compound  system  theory  remark  log10 of the rate constant of crossing the barrier in s⁻¹ (from the adsorbed state, 100 °C)  log10 of the rate constant of crossing the barrier in s⁻¹ (from the adsorbed state, 200 °C)  log10 of the rate constant of crossing the barrier in s⁻¹ (from the adsorbed state, 300 °C)  log10 of the rate constant of crossing the barrier in s⁻¹ (from the adsorbed state, 400 °C)
α-cristobalite SiO2(101) with 4.9 single silanols per nm²  reaction O-Sn(OMe)3* + H2O → O-Sn(OH)(OMe)2* + MeOH (co-reactant's ligand exchange; following O-H* + Sn(OMe)4 → O-Sn(OMe)3* + MeOH; the grafted Sn is bonded to one O and one OH of the surface), 1.63 nm² cell  transition-state theory on RPBE//r²SCAN+rVV10  r2SCAN+rVV10 missed its lab check on barriers  8.3  9.4  10.0  10.5